First-principles data

DFT (r2SCAN) predicts that Bi2PdHfO6 (P21/c) has a V/N of 14 Å³/atom.
r2SCAN+U predicts that NiLa<sub>2</sub>O<sub>5</sub> (Cm, No. 8) has a V/N of 13 Å³/atom.
DFT (r2SCAN) gives Be<sub>2</sub>Cu<sub>2</sub>GeO<sub>5</sub> (Cc, No. 9) a V/N of 10 Å³/atom.
r2SCAN+rVV10 predicts that WC-type tantalum arsenide has a V/N of 17 Å³/atom.